At the RPBE//rev-vdW-DF2 level, the reaction Co(CO)₄(g) + 2 SiH₃CH₃(g) → CoSi₂(s) + 4 CO(g) + 2 H₂(g) + 2 CH₄(g), per Co(CO)₄ consumed (remark: this method missed its lab check, putting depositions too far uphill) shows a reaction energy (electronic) of 0.30 eV, a free energy change of the reaction at 200 °C, 1 bar of each gas of -2.61 eV, a free energy change of the reaction at 300 °C, 1 bar of each gas of -3.17 eV and a free energy change of the reaction at 400 °C, 1 bar of each gas of -3.74 eV. At the optB88-vdW//rev-vdW-DF2 level, the reaction W(CH3)6(g) + 3 CH3CH2OH(g) → W(s) + 3 CH3CHO(g) + 6 CH4(g) (remark: this method missed its lab check, putting depositions too far uphill) shows a reaction energy (electronic) of -4.48 eV, a free energy change of the reaction at 200 °C, 1 bar of each gas of -8.05 eV, a free energy change of the reaction at 300 °C, 1 bar of each gas of -8.71 eV and a free energy change of the reaction at 400 °C, 1 bar of each gas of -9.36 eV. According to rev-vdW-DF2, the reaction Ti(N(CH3)2)4(g) + 3 AlH3(N(CH3)3)(g) → Al3Ti(s) + 3 N(CH3)3(g) + 4 CH3NCH2(g) + 13/2 H2(g) (remark: this method missed its lab check, putting depositions too far uphill) has a reaction energy (electronic) of 5.07 eV, a free energy change of the reaction at 200 °C, 1 bar of each gas of -1.62 eV, a free energy change of the reaction at 300 °C, 1 bar of each gas of -2.84 eV and a free energy change of the reaction at 400 °C, 1 bar of each gas of -4.07 eV. According to r2SCAN+rVV10//rev-vdW-DF2, the reaction 3 Rh(Me-amd)(CO)2(g) + 2 Si2H6(g) → Rh3Si4(s) + 3 CH3NCCH2(g) + 3 HCN(g) + 6 CO(g) + 21/2 H2(g) (Me-amd: N,N'-dimethylacetamidinate) (remark: this method missed its lab check, putting depositions too far uphill) has a reaction energy (electronic) of 8.99 eV, a free energy change of the reaction at 200 °C, 1 bar of each gas of -3.84 eV, a free energy change of the reaction at 300 °C, 1 bar of each gas of -6.10 eV and a free energy change of the reaction at 400 °C, 1 bar of each gas of -8.37 eV. At the r2SCAN+rVV10//rev-vdW-DF2 level, the reaction Co(Me-amd)2(g) + 7 CH3CH(CH3)OH(g) → Co(s) + 7 CH3C(CH3)O(g) + 2 N2(g) + 8 CH4(g) (Me-amd: N,N'-dimethylacetamidinate) (remark: this method missed its lab check, putting depositions too far uphill) shows a reaction energy (electronic) of -1.86 eV, a free energy change of the reaction at 200 °C, 1 bar of each gas of -9.34 eV, a free energy change of the reaction at 300 °C, 1 bar of each gas of -10.68 eV and a free energy change of the reaction at 400 °C, 1 bar of each gas of -12.00 eV. At the optB88-vdW//rev-vdW-DF2 level, the reaction 1/2 [Cu(Me-amd)]2(g) + 7/6 [AlI3]2(g) + 7/2 H2(g) → CuAl2(s) + 1/3 AlH2(Me-amd)(g) + 2/3 CH3CHNCH3(g) + 2/3 HCN(g) + 7 HI(g) (Me-amd: N,N'-dimethylacetamidinate) (remark: this method missed its lab check, putting depositions too far uphill) shows a reaction energy (electronic) of 8.10 eV, a free energy change of the reaction at 200 °C, 1 bar of each gas of 4.99 eV, a free energy change of the reaction at 300 °C, 1 bar of each gas of 4.43 eV and a free energy change of the reaction at 400 °C, 1 bar of each gas of 3.88 eV. At the optB88-vdW//rev-vdW-DF2 level, the reaction HfF4(g) + 1/2 H2(g) + NH3(g) → HfN(s) + 4 HF(g) (remark: this method missed its lab check, putting depositions too far uphill) shows a reaction energy (electronic) of 3.75 eV, a free energy change of the reaction at 200 °C, 1 bar of each gas of 2.91 eV, a free energy change of the reaction at 300 °C, 1 bar of each gas of 2.74 eV and a free energy change of the reaction at 400 °C, 1 bar of each gas of 2.57 eV. At the RPBE//rev-vdW-DF2 level, the reaction 1/2 [Cu(iPr-amd)]2(g) + 7/6 AlI3(g) → Cu(s) + 7/6 AlI(g) + CH3CH(CH3)NCHCH3(g) + 2/3 CH2CCH2(g) + HCN(g) + 7/3 HI(g) (iPr-amd: N,N'-diisopropylacetamidinate) (remark: this method missed its lab check, putting depositions too far uphill) shows a reaction energy (electronic) of 6.16 eV, a free energy change of the reaction at 200 °C, 1 bar of each gas of 2.17 eV, a free energy change of the reaction at 300 °C, 1 bar of each gas of 1.45 eV and a free energy change of the reaction at 400 °C, 1 bar of each gas of 0.74 eV. At the r2SCAN+rVV10//rev-vdW-DF2 level, the reaction Ni(iPr-amd)2(g) + 4 AlH3(N(CH3)3)(g) → NiAl3(s) + AlH2(iPr-amd)(g) + 4 N(CH3)3(g) + 2 CH3CHCH2(g) + CH3CN(g) + 9/2 H2(g) + NH3(g) (iPr-amd: N,N'-diisopropylacetamidinate) (remark: this method missed its lab check, putting depositions too far uphill) shows a reaction energy (electronic) of -0.99 eV, a free energy change of the reaction at 200 °C, 1 bar of each gas of -7.24 eV, a free energy change of the reaction at 300 °C, 1 bar of each gas of -8.44 eV and a free energy change of the reaction at 400 °C, 1 bar of each gas of -9.64 eV. According to r2SCAN+rVV10//rev-vdW-DF2, the reaction TiF4(g) + 6 SiH3Cl(g) → TiSi2(s) + SiF4(g) + 3 SiH2Cl2(g) + 6 H2(g) (remark: this method missed its lab check, putting depositions too far uphill) has a reaction energy (electronic) of -1.88 eV, a free energy change of the reaction at 200 °C, 1 bar of each gas of -3.16 eV, a free energy change of the reaction at 300 °C, 1 bar of each gas of -3.39 eV and a free energy change of the reaction at 400 °C, 1 bar of each gas of -3.64 eV. According to rev-vdW-DF2, the reaction Ni(CH2CHCH2)Cp(g) + 16 N2O(g) → Ni(s) + 8 CO2(g) + 5 H2(g) + 16 N2(g) (remark: this method missed its lab check, putting depositions too far uphill) has a reaction energy (electronic) of -37.17 eV, a free energy change of the reaction at 200 °C, 1 bar of each gas of -46.58 eV, a free energy change of the reaction at 300 °C, 1 bar of each gas of -48.22 eV and a free energy change of the reaction at 400 °C, 1 bar of each gas of -49.91 eV. At the r2SCAN+rVV10//rev-vdW-DF2 level, the reaction Pt(MeCp)(CH3)3(g) + CH3CH2OH(g) → Pt(s) + cyclo[C(CH2)CHCHCHCH](g) + CH3CHO(g) + 3 CH4(g) (remark: this method missed its lab check, putting depositions too far uphill) shows a reaction energy (electronic) of -0.93 eV, a free energy change of the reaction at 200 °C, 1 bar of each gas of -3.05 eV, a free energy change of the reaction at 300 °C, 1 bar of each gas of -3.44 eV and a free energy change of the reaction at 400 °C, 1 bar of each gas of -3.82 eV. At the rev-vdW-DF2 level, the reaction 2 MoOCl4(g) + 3 N2H4(g) → Mo2N(s) + 5/2 N2(g) + 8 HCl(g) + 2 H2O(g) (remark: this method missed its lab check, putting depositions too far uphill) shows a reaction energy (electronic) of -0.18 eV, a free energy change of the reaction at 200 °C, 1 bar of each gas of -6.11 eV, a free energy change of the reaction at 300 °C, 1 bar of each gas of -7.12 eV and a free energy change of the reaction at 400 °C, 1 bar of each gas of -8.14 eV. According to RPBE//rev-vdW-DF2, the reaction Ti(CH3CH(CH3)O)4(g) + 1/2 [AlI3]2(g) + 3/2 H2(g) → TiAl(s) + 2 CH3CH(CH3)OH(g) + 2 CH3C(CH3)O(g) + 3 HI(g) (remark: this method missed its lab check, putting depositions too far uphill) has a reaction energy (electronic) of 6.97 eV, a free energy change of the reaction at 200 °C, 1 bar of each gas of 3.58 eV, a free energy change of the reaction at 300 °C, 1 bar of each gas of 2.94 eV and a free energy change of the reaction at 400 °C, 1 bar of each gas of 2.31 eV. According to r2SCAN+rVV10//rev-vdW-DF2, the reaction Zr(CH3O)(MeCp)2(CH3)(g) + 2/3 Si3H8(g) → ZrSi2(s) + MeCpH(g) + cyclo[C(CH2)CHCHCHCH](g) + 1/2 C2H4(g) + HCHO(g) + 11/3 H2(g) (MeCpH: 1-methylcyclopentadiene) (remark: this method missed its lab check, putting depositions too far uphill) has a reaction energy (electronic) of 4.83 eV, a free energy change of the reaction at 200 °C, 1 bar of each gas of 1.02 eV, a free energy change of the reaction at 300 °C, 1 bar of each gas of 0.33 eV and a free energy change of the reaction at 400 °C, 1 bar of each gas of -0.35 eV. At the rev-vdW-DF2 level, TaBr₅(g) + (9/2) SiH₂Cl₂(g) = TaSi₂(s) + (5/2) SiBr₂(g) + 9 HCl(g) (remark: this method missed its lab check, putting depositions too far uphill) shows a reaction energy (electronic) of 8.73 eV, a free energy change of the reaction at 200 °C, 1 bar of each gas of 4.65 eV, a free energy change of the reaction at 300 °C, 1 bar of each gas of 3.85 eV and a free energy change of the reaction at 400 °C, 1 bar of each gas of 3.06 eV. At the RPBE//rev-vdW-DF2 level, the reaction 1/2 [Al(N(CH3)2)3]2(g) + Ni(CH2CHCH2)2(g) → NiAl(s) + 3 CH3NCH2(g) + 2 C2H2(g) + 3/2 H2(g) + 2 CH3(g) (remark: this method missed its lab check, putting depositions too far uphill) shows a reaction energy (electronic) of 8.71 eV, a free energy change of the reaction at 200 °C, 1 bar of each gas of 2.45 eV, a free energy change of the reaction at 300 °C, 1 bar of each gas of 1.34 eV and a free energy change of the reaction at 400 °C, 1 bar of each gas of 0.22 eV. According to rev-vdW-DF2, the reaction 3 MoF5(g) + 6 SiH3CH3(g) → Mo3Si(s) + 5 SiF3CH3(g) + 9 H2(g) + CH3(g) (remark: this method missed its lab check, putting depositions too far uphill) has a reaction energy (electronic) of -17.90 eV, a free energy change of the reaction at 200 °C, 1 bar of each gas of -20.51 eV, a free energy change of the reaction at 300 °C, 1 bar of each gas of -20.98 eV and a free energy change of the reaction at 400 °C, 1 bar of each gas of -21.48 eV. At the optB88-vdW//rev-vdW-DF2 level, the reaction Ru(hfac)2(CO)2(g) + 5/2 CH3OH(g) + 6 O2(g) → Ru(s) + 6 CO2(g) + 17/2 CO(g) + 12 HF(g) (hfac: hexafluoroacetylacetonate) (remark: this method missed its lab check, putting depositions too far uphill) shows a reaction energy (electronic) of -20.08 eV, a free energy change of the reaction at 200 °C, 1 bar of each gas of -33.24 eV, a free energy change of the reaction at 300 °C, 1 bar of each gas of -35.77 eV and a free energy change of the reaction at 400 °C, 1 bar of each gas of -38.30 eV. At the RPBE//rev-vdW-DF2 level, the reaction 3/2 Pt(s) + O2(g) → 1/2 Pt3O4(s) (remark: not checked against measurements) shows a reaction energy (electronic) of -1.02 eV, a free energy change of the reaction at 200 °C, 1 bar of each gas of -0.08 eV, a free energy change of the reaction at 300 °C, 1 bar of each gas of 0.11 eV and a free energy change of the reaction at 400 °C, 1 bar of each gas of 0.29 eV. At the RPBE//rev-vdW-DF2 level, the reaction Ir(hfac)(CO)2(g) + Zn(C2H5)2(g) → Ir(s) + Zn(C2H5)(hfac)(g) + C2H4(g) + 2 CO(g) + 1/2 H2(g) (hfac: hexafluoroacetylacetonate) (remark: this method missed its lab check, putting depositions too far uphill) shows a reaction energy (electronic) of 1.37 eV, a free energy change of the reaction at 200 °C, 1 bar of each gas of -0.59 eV, a free energy change of the reaction at 300 °C, 1 bar of each gas of -0.95 eV and a free energy change of the reaction at 400 °C, 1 bar of each gas of -1.31 eV. According to r2SCAN+rVV10//rev-vdW-DF2, the reaction Mo2N(s) + MoI4(g) → 2 MoI2(s) + MoN(s) (remark: this method missed its lab check, putting depositions too far uphill) has a reaction energy (electronic) of -2.75 eV, a free energy change of the reaction at 200 °C, 1 bar of each gas of -1.49 eV, a free energy change of the reaction at 300 °C, 1 bar of each gas of -1.24 eV and a free energy change of the reaction at 400 °C, 1 bar of each gas of -1.00 eV. According to RPBE//rev-vdW-DF2, the reaction Cu(P(CH3)3)(acac)(g) + 2 [AlH(CH3)2]2(g) → CuAl(s) + Al(acac)(CH3)2(g) + 2 Al(CH3)3(g) + P(CH3)3(g) + 2 H2(g) (acac: acetylacetonate) (remark: this method missed its lab check, putting depositions too far uphill) has a reaction energy (electronic) of -1.35 eV, a free energy change of the reaction at 200 °C, 1 bar of each gas of -3.38 eV, a free energy change of the reaction at 300 °C, 1 bar of each gas of -3.77 eV and a free energy change of the reaction at 400 °C, 1 bar of each gas of -4.15 eV. According to rev-vdW-DF2, the reaction NiCp(NO)(g) + SiH4(g) → NiSi(s) + 4/5 CpH(g) + CO(g) + 3/5 H2(g) + NH3(g) (remark: this method missed its lab check, putting depositions too far uphill) has a reaction energy (electronic) of -2.85 eV, a free energy change of the reaction at 200 °C, 1 bar of each gas of -3.68 eV, a free energy change of the reaction at 300 °C, 1 bar of each gas of -3.87 eV and a free energy change of the reaction at 400 °C, 1 bar of each gas of -4.07 eV.